Calculated properties

the (001) monoclinic InGaO<sub>3</sub> surface [C2/m, monoclinic] (film thickness 17.7 Å) was studied in r2SCAN meta-GGA, where its surface energy equals 1.6 J/m².